Computed values

* Ba3Hf2O7 (I4/mmm), temperature: 900, bands: hse06, doping: 19: Boltzmann transport at a constant relaxation time (r²SCAN's bands fitted to HSE06's, with spin-orbit coupling) p-type Seebeck coefficient S (10¹⁹ cm⁻³, 900 K, CRTA) 664 uV/K, m*_cond (10¹⁹ holes/cm³, 900 K) 4.70 m₀, p-type complexity factor N_v*K* at 900 K and p = 10¹⁹ cm⁻³ 1.4, p-type PF_max (900 K, τ = 10 fs) 41.4 μW/(cm K²), peak thermoelectric power factor (PF) for holes along the most favourable axis at 900 K with a constant relaxation time of 10 fs 43.6 μW/(cm K²), p-type PF_best/PF_worst at 900 K and the optimal doping for the best axis 1.1
* cubic In₃AlP₄ (P4̄3m), temperature: 900, bands: hse06, doping: 19: Boltzmann transport at a constant relaxation time (r²SCAN's bands fitted to HSE06's, with spin-orbit coupling) p-type Seebeck coefficient S (10¹⁹ cm⁻³, 900 K, CRTA) 515 uV/K, m*_cond (10¹⁹ holes/cm³, 900 K) 0.63 m₀, p-type complexity factor N_v*K* at 900 K and p = 10¹⁹ cm⁻³ 4.9, p-type PF_max (900 K, τ = 10 fs) 86.9 μW/(cm K²), peak thermoelectric power factor (PF) for holes along the most favourable axis at 900 K with a constant relaxation time of 10 fs 86.9 μW/(cm K²), p-type PF_best/PF_worst at 900 K and the optimal doping for the best axis 1.0
* Y3CuSnSe7 (P63), temperature: 900, bands: hse06, doping: 19: Boltzmann transport at a constant relaxation time (r²SCAN's bands fitted to HSE06's, with spin-orbit coupling) p-type Seebeck coefficient S (10¹⁹ cm⁻³, 900 K, CRTA) 461 uV/K, m*_cond (10¹⁹ holes/cm³, 900 K) 1.53 m₀, p-type complexity factor N_v*K* at 900 K and p = 10¹⁹ cm⁻³ 0.7, p-type PF_max (900 K, τ = 10 fs) 15.9 μW/(cm K²), peak thermoelectric power factor (PF) for holes along the most favourable axis at 900 K with a constant relaxation time of 10 fs 19.8 μW/(cm K²), p-type PF_best/PF_worst at 900 K and the optimal doping for the best axis 2.0
* triclinic La₄In₄O₁₁ (P1), temperature: 900, bands: hse06, doping: 19: Boltzmann transport at a constant relaxation time (r²SCAN's bands fitted to HSE06's, with spin-orbit coupling) p-type Seebeck coefficient S (10¹⁹ cm⁻³, 900 K, CRTA) 436 uV/K, m*_cond (10¹⁹ holes/cm³, 900 K) 1.01 m₀, p-type complexity factor N_v*K* at 900 K and p = 10¹⁹ cm⁻³ 1.0, p-type PF_max (900 K, τ = 10 fs) 17.6 μW/(cm K²), peak thermoelectric power factor (PF) for holes along the most favourable axis at 900 K with a constant relaxation time of 10 fs 31.0 μW/(cm K²), p-type PF_best/PF_worst at 900 K and the optimal doping for the best axis 268.0
* sanmartinite (zinc tungstate), temperature: 900, bands: hse06, doping: 19: Boltzmann transport at a constant relaxation time (r²SCAN's bands fitted to HSE06's, with spin-orbit coupling) p-type Seebeck coefficient S (10¹⁹ cm⁻³, 900 K, CRTA) 649 uV/K, m*_cond (10¹⁹ holes/cm³, 900 K) 4.10 m₀, p-type complexity factor N_v*K* at 900 K and p = 10¹⁹ cm⁻³ 1.4, p-type PF_max (900 K, τ = 10 fs) 41.6 μW/(cm K²), peak thermoelectric power factor (PF) for holes along the most favourable axis at 900 K with a constant relaxation time of 10 fs 48.9 μW/(cm K²), p-type PF_best/PF_worst at 900 K and the optimal doping for the best axis 1.6
* monoclinic silver orthovanadate (Ag₃VO₄) (C2/c), temperature: 900, bands: hse06, doping: 19: Boltzmann transport at a constant relaxation time (r²SCAN's bands fitted to HSE06's, with spin-orbit coupling) p-type Seebeck coefficient S (10¹⁹ cm⁻³, 900 K, CRTA) 541 uV/K, m*_cond (10¹⁹ holes/cm³, 900 K) 1.87 m₀, p-type complexity factor N_v*K* at 900 K and p = 10¹⁹ cm⁻³ 1.3, p-type PF_max (900 K, τ = 10 fs) 30.8 μW/(cm K²), peak thermoelectric power factor (PF) for holes along the most favourable axis at 900 K with a constant relaxation time of 10 fs 63.1 μW/(cm K²), p-type PF_best/PF_worst at 900 K and the optimal doping for the best axis 5.9
* trigonal BaCu₂GeS₄ (P3₁21), temperature: 900, bands: hse06, doping: 19: Boltzmann transport at a constant relaxation time (r²SCAN's bands fitted to HSE06's, with spin-orbit coupling) p-type Seebeck coefficient S (10¹⁹ cm⁻³, 900 K, CRTA) 485 uV/K, m*_cond (10¹⁹ holes/cm³, 900 K) 1.97 m₀, p-type complexity factor N_v*K* at 900 K and p = 10¹⁹ cm⁻³ 0.6, p-type PF_max (900 K, τ = 10 fs) 16.4 μW/(cm K²), peak thermoelectric power factor (PF) for holes along the most favourable axis at 900 K with a constant relaxation time of 10 fs 18.1 μW/(cm K²), p-type PF_best/PF_worst at 900 K and the optimal doping for the best axis 1.4
* Zn3Te2Se (Imm2), temperature: 900, bands: hse06, doping: 19: Boltzmann transport at a constant relaxation time (r²SCAN's bands fitted to HSE06's, with spin-orbit coupling) p-type Seebeck coefficient S (10¹⁹ cm⁻³, 900 K, CRTA) 417 uV/K, m*_cond (10¹⁹ holes/cm³, 900 K) 0.59 m₀, p-type complexity factor N_v*K* at 900 K and p = 10¹⁹ cm⁻³ 1.8, p-type PF_max (900 K, τ = 10 fs) 35.8 μW/(cm K²), peak thermoelectric power factor (PF) for holes along the most favourable axis at 900 K with a constant relaxation time of 10 fs 50.8 μW/(cm K²), p-type PF_best/PF_worst at 900 K and the optimal doping for the best axis 2.1
* Zn5Te4S (Imm2), temperature: 900, bands: hse06, doping: 19: Boltzmann transport at a constant relaxation time (r²SCAN's bands fitted to HSE06's, with spin-orbit coupling) p-type Seebeck coefficient S (10¹⁹ cm⁻³, 900 K, CRTA) 376 uV/K, m*_cond (10¹⁹ holes/cm³, 900 K) 0.55 m₀, p-type complexity factor N_v*K* at 900 K and p = 10¹⁹ cm⁻³ 1.2, p-type PF_max (900 K, τ = 10 fs) 16.8 μW/(cm K²), peak thermoelectric power factor (PF) for holes along the most favourable axis at 900 K with a constant relaxation time of 10 fs 30.0 μW/(cm K²), p-type PF_best/PF_worst at 900 K and the optimal doping for the best axis 6.3
* AuScS2 (R-3m), temperature: 900, bands: hse06, doping: 19: Boltzmann transport at a constant relaxation time (r²SCAN's bands fitted to HSE06's, with spin-orbit coupling) p-type Seebeck coefficient S (10¹⁹ cm⁻³, 900 K, CRTA) 369 uV/K, m*_cond (10¹⁹ holes/cm³, 900 K) 0.56 m₀, p-type complexity factor N_v*K* at 900 K and p = 10¹⁹ cm⁻³ 1.1, p-type PF_max (900 K, τ = 10 fs) 26.2 μW/(cm K²), peak thermoelectric power factor (PF) for holes along the most favourable axis at 900 K with a constant relaxation time of 10 fs 35.3 μW/(cm K²), p-type PF_best/PF_worst at 900 K and the optimal doping for the best axis 1.6